First-principles data

crystal	system	functional	remark	O 1s binding energy shift in the initial-state approximation, relative to the O mean in the pristine film [eV]	O 1s binding energy shift without final-state effects, relative to the same atom in the absence of the defect [eV]
amorphous oxide with a metal composition of In:Ga:Zn = 1:1:2	O atom (bonded to 2 In and 2 Zn; 3.18 Å from the defect) at interstitial H (charge -1; as a hydroxyl; nearest metals Zn at 2.4 Å, Ga at 2.6 Å, Ga at 2.7 Å, Zn at 3.0 Å and Ga at 3.0 Å)	r2SCAN	not checked against measurements; a learned potential made the glass; metals trap two of the electrons, and in HSE06 such forms are almost never as stable as charge +1; without the cell's charged background, about 0.2 eV higher per unit of positive charge; with the core hole its sign may differ	-0.06	-0.55
amorphous InGaZnO4 of low density (4.75 g/cm³)	O atom (bonded to 1 In and 2 Ga; 3.75 Å from the defect) at interstitial H (charge +1; as a hydroxyl; nearest metals Ga at 2.5 Å, In at 2.8 Å, In at 2.9 Å, In at 3.0 Å and In at 3.0 Å)	r2SCAN	not checked against measurements; a learned potential made the glass; includes a lasting rearrangement of the glass; without the cell's charged background, about 0.2 eV higher per unit of positive charge; with the core hole its sign may differ	0.18	0.01
amorphous oxide with a metal composition of In:Ga:Zn = 1:3:2	O atom (bonded to 1 In, 1 Ga and 1 Zn; 3.31 Å from the defect) at an O vacancy (charge 0; the missing O was bonded to 3 In and 1 Ga; nearest metals Ga at 1.7 Å, In at 2.2 Å, In at 2.5 Å, In at 2.6 Å and Zn at 3.1 Å)	r2SCAN	not checked against measurements; a learned potential made the glass; with the core hole its sign may differ	-0.34	-0.07
a-In-Zn-O (cation ratio In:Zn = 2:1)	O atom (bonded to 2 In and 1 Zn; 3.78 Å from the defect) at an O vacancy (charge 0; the missing O was bonded to 3 In; nearest metals In at 1.6 Å, In at 2.0 Å, In at 2.3 Å, In at 3.6 Å and In at 3.6 Å)	r2SCAN	not checked against measurements; a learned potential made the glass; it may ionize in a larger cell; with the core hole its sign may differ	-0.17	-0.07
amorphous oxide with a metal composition of In:Ga:Zn = 1:2:1	O atom (neighbours Ga at 1.84 Å (which has 4 O), Ga at 1.86 Å (4 O), Zn at 1.90 Å (4 O); 2.65 Å from the defect) at an O vacancy holding one H (charge +1; as H on metal; the missing O was bonded to 3 Ga; nearest metals Ga at 1.7 Å, Ga at 2.7 Å, Zn at 3.2 Å, Ga at 3.3 Å and Zn at 3.5 Å)	r2SCAN	not checked against measurements; a learned potential made the glass; without the cell's charged background, about 0.2 eV higher per unit of positive charge; with the core hole its sign may differ	0.34	0.49
a-In-Ga-O (cation ratio In:Ga = 3:1)	O atom (bonded to 3 In and 1 Ga; 2.71 Å from the defect) at an O vacancy holding two H (charge 0; as two H on metals; the missing O was bonded to 3 In; nearest metals In at 1.9 Å, In at 2.1 Å, In at 2.1 Å, In at 3.7 Å and In at 3.7 Å)	r2SCAN	not checked against measurements; a learned potential made the glass; with the core hole its sign may differ	0.14	-0.01
amorphous oxide with a metal composition of In:Ga:Zn = 3:1:2	O atom (bonded to 2 Ga and 1 Zn; to 1 In, 2 Ga and 1 Zn without the defect; 3.29 Å from the defect) at interstitial H (charge +1; as a hydroxyl; nearest metals Zn at 2.5 Å, In at 2.5 Å, Zn at 2.7 Å, In at 2.8 Å and Ga at 3.5 Å)	r2SCAN	not checked against measurements; a learned potential made the glass; includes a lasting rearrangement of the glass; without the cell's charged background, about 0.2 eV higher per unit of positive charge; with the core hole its sign may differ	0.31	0.48
a-In-Zn-O (cation ratio In:Zn = 1:3)	O atom (bonded to 2 In and 2 Zn; 2.34 Å from the defect) at interstitial H (charge -1; as H on metal; nearest metals Zn at 1.6 Å, Zn at 1.7 Å, In at 2.7 Å, Zn at 2.7 Å and In at 2.8 Å)	r2SCAN	not checked against measurements; a learned potential made the glass; usually not the lowest form at this charge; without the cell's charged background, about 0.2 eV higher per unit of positive charge; with the core hole its sign may differ	0.13	-0.35
amorphous oxide with a metal composition of In:Ga:Zn = 1:1:4	O atom (bonded to 1 In and 3 Zn; 2.86 Å from the defect) at an O vacancy holding one H (charge +1; as H on metal; the missing O was bonded to 4 Zn; nearest metals Zn at 2.1 Å, Zn at 2.3 Å, Zn at 2.4 Å, Zn at 2.6 Å and Zn at 3.3 Å)	r2SCAN	not checked against measurements; a learned potential made the glass; includes a lasting rearrangement of the glass; without the cell's charged background, about 0.2 eV higher per unit of positive charge; with the core hole its sign may differ	0.48	0.02
amorphous oxide with a metal composition of In:Ga:Zn = 1:3:6	O atom (bonded to 2 Ga and 2 Zn; 3.07 Å from the defect) at interstitial H (charge -1; as H on metal; nearest metals Zn at 1.6 Å, Zn at 1.7 Å, Zn at 2.7 Å, Zn at 3.0 Å and Zn at 3.0 Å)	r2SCAN	not checked against measurements; a learned potential made the glass; usually not the lowest form at this charge; without the cell's charged background, about 0.2 eV higher per unit of positive charge; with the core hole its sign may differ	0.40	-0.15
amorphous In-Ga-Zn oxide (In:Ga:Zn = 3:1:1)	O atom (bonded to 2 In and 1 Zn; to 3 In and 1 Zn without the defect; 3.61 Å from the defect) at interstitial H (charge +1; as a hydroxyl; nearest metals In at 2.6 Å, In at 2.7 Å, Zn at 2.9 Å, In at 2.9 Å and In at 3.1 Å)	r2SCAN	not checked against measurements; a learned potential made the glass; without the cell's charged background, about 0.2 eV higher per unit of positive charge; with the core hole its sign may differ	-0.39	0.02
amorphous In-Ga-Zn oxide (In:Ga:Zn = 4:2:3)	O atom (bonded to 2 In and 2 Zn; 2.95 Å from the defect) at an O vacancy holding one H (charge +1; as H on metal; the missing O was bonded to 2 In and 2 Ga; nearest metals Ga at 1.8 Å, Ga at 2.1 Å, In at 2.5 Å, In at 2.5 Å and Zn at 3.2 Å)	r2SCAN	not checked against measurements; a learned potential made the glass; without the cell's charged background, about 0.2 eV higher per unit of positive charge; with the core hole its sign may differ	0.06	0.02
amorphous oxide with a metal composition of In:Ga:Zn = 2:1:2	O atom (bonded to 2 In, 1 Ga and 1 Zn; 3.56 Å from the defect) at an O vacancy (charge +2; the missing O was bonded to 2 In and 2 Zn; nearest metals In at 2.4 Å, Zn at 2.7 Å, In at 2.8 Å, Zn at 3.2 Å and In at 3.6 Å)	r2SCAN	not checked against measurements; a learned potential made the glass; includes a lasting rearrangement of the glass; without the cell's charged background, about 0.2 eV higher per unit of positive charge; with the core hole its sign may differ	0.34	-0.02
amorphous In-Zn oxide (In:Zn = 1:5)	O atom (bonded to 3 In and 1 Zn; to 3 In and 2 Zn without the defect; 2.82 Å from the defect) at interstitial H (charge -1; as a hydroxyl; nearest metals Zn at 2.4 Å, Zn at 2.5 Å, Zn at 2.5 Å, Zn at 2.5 Å and Zn at 2.6 Å)	r2SCAN	not checked against measurements; a learned potential made the glass; it may ionize in a larger cell; metals trap two of the electrons, and in HSE06 such forms are almost never as stable as charge +1; without the cell's charged background, about 0.2 eV higher per unit of positive charge; with the core hole its sign may differ	-0.66	-0.37
amorphous oxide with a metal composition of In:Ga:Zn = 5:1:3	O atom (bonded to 2 In and 1 Ga; 3.18 Å from the defect) at an O vacancy (charge +2; the missing O was bonded to 1 In, 1 Ga and 2 Zn; nearest metals Zn at 2.0 Å, Zn at 2.3 Å, In at 2.6 Å, Ga at 2.9 Å and Ga at 3.2 Å)	r2SCAN	not checked against measurements; a learned potential made the glass; includes a lasting rearrangement of the glass; without the cell's charged background, about 0.2 eV higher per unit of positive charge; with the core hole its sign may differ	-0.54	-0.30
a-Ga-Zn-O (cation ratio Ga:Zn = 5:1)	O atom (bonded to 3 Ga; 3.68 Å from the defect) at interstitial H (charge -1; as H on metal; nearest metals Ga at 1.5 Å, Ga at 2.0 Å, Ga at 3.2 Å, Zn at 3.3 Å and Ga at 3.6 Å)	r2SCAN	not checked against measurements; a learned potential made the glass; usually not the lowest form at this charge; includes a lasting rearrangement of the glass; without the cell's charged background, about 0.2 eV higher per unit of positive charge; with the core hole its sign may differ	0.30	-0.12
amorphous oxide with a metal composition of In:Ga:Zn = 2:2:1	O atom (bonded to 1 In and 2 Ga; 3.79 Å from the defect) at interstitial H (charge +1; as a hydroxyl; nearest metals Ga at 2.4 Å, In at 2.5 Å, Ga at 2.7 Å, Ga at 2.8 Å and In at 3.2 Å)	r2SCAN	not checked against measurements; a learned potential made the glass; without the cell's charged background, about 0.2 eV higher per unit of positive charge; with the core hole its sign may differ	0.26	0.13
a-In-Zn-O (cation ratio In:Zn = 1:2)	O atom (bonded to 3 In and 1 Zn; 3.27 Å from the defect) at an O vacancy (charge 0; the missing O was bonded to 1 In and 3 Zn; nearest metals In at 1.3 Å, Zn at 1.7 Å, Zn at 2.4 Å, Zn at 2.6 Å and Zn at 3.5 Å)	r2SCAN	not checked against measurements; a learned potential made the glass; with the core hole its sign may differ	0.41	0.30
a-In-Ga-O (cation ratio In:Ga = 1:1)	O atom (bonded to 1 In and 2 Ga; 3.14 Å from the defect) at an O vacancy (charge +2; the missing O was bonded to 2 In and 1 Ga; nearest metals In at 2.1 Å, In at 2.7 Å, Ga at 3.0 Å, Ga at 3.1 Å and Ga at 3.2 Å)	r2SCAN	not checked against measurements; a learned potential made the glass; includes a lasting rearrangement of the glass; without the cell's charged background, about 0.2 eV higher per unit of positive charge; with the core hole its sign may differ	-0.27	0.21
amorphous oxide with a metal composition of In:Ga:Zn = 2:1:3	O atom (bonded to 1 In, 1 Ga and 2 Zn; 2.95 Å from the defect) at interstitial H (charge -1; as a hydroxyl; nearest metals Zn at 2.3 Å, Zn at 2.4 Å, Zn at 2.5 Å, In at 2.5 Å and Zn at 2.7 Å)	r2SCAN	not checked against measurements; a learned potential made the glass; it may ionize in a larger cell; metals trap two of the electrons, and in HSE06 such forms are almost never as stable as charge +1; includes a lasting rearrangement of the glass; without the cell's charged background, about 0.2 eV higher per unit of positive charge; with the core hole its sign may differ	-0.12	-0.05
amorphous oxide with a metal composition of In:Ga:Zn = 5:1:6	O atom (bonded to 2 In and 2 Zn; 3.75 Å from the defect) at interstitial H (charge -1; as a hydroxyl; nearest metals Zn at 2.4 Å, Zn at 2.5 Å, Zn at 2.5 Å, Ga at 2.7 Å and In at 2.8 Å)	r2SCAN	not checked against measurements; a learned potential made the glass; it may ionize in a larger cell; metals trap two of the electrons, and in HSE06 such forms are almost never as stable as charge +1; includes a lasting rearrangement of the glass; without the cell's charged background, about 0.2 eV higher per unit of positive charge; with the core hole its sign may differ	-0.07	-0.08